According to DFT-PBEsol, the band of the Si-O stretch of OH bonded to Si (mixed with the bend of OH bonded to Si; motion of the slab's own bonds; 5 modes per cell) at the reacting site before the step O-H* + Hf(MeCp)2Me(OMe) → O-Hf(MeCp)2(OMe)* + CH4 on hydroxylated (101) face of α-cristobalite SiO₂ with 4.9 OH nm⁻² present as single silanols (in-plane cell area of 1.6 nm²) (remark: not checked against measurements; rough, from few k-points) has an infrared band strength per cell, summed over the two in-plane axes of 610 km/mol.